Task: estimate the r²SCAN+rVV10 result for AgAuSe2 (space group C2/m).
Answer: heat of formation -0.1 eV per atom

Q: What does r²SCAN+U+rVV10 give for N₂NiO₆ (space group R-3, #148)?
A: The heat of formation is -0.6 eV per atom.
As measured, N2NiO6 (phase not stated) has a formation enthalpy of -99.2 kcal/mol, or -0.478 eV/atom (298 K).

Q: What does HSE06+D3 give for WBS4 (space group P1)?
A: The heat of formation is -0.6 eV per atom.

Q: What does r²SCAN+U give for CaFe₁₅InO₄₈Si₁₅ (space group P1, #1)?
A: The heat of formation is -2.5 eV per atom.

Q: What does revTPSS give for TiRu3Ge2 (space group P-3m1)?
A: The heat of formation is -0.6 eV per atom.

Q: What does r²SCAN+rVV10 give for Al₂GaP₃ (space group Cmc2₁, #36)?
A: The heat of formation is -0.6 eV per atom.

Task: estimate the r²SCAN+rVV10 result for Ag₈Cd₂GdNaS₈Se₈Sn₄ (space group C2, #5).
Answer: heat of formation -0.5 eV per atom

Task: estimate the DFT-r2SCAN result for Li4Sc3Zr7Ir8Cu3Sn6Sb4 (space group Cm).
Answer: heat of formation -0.8 eV per atom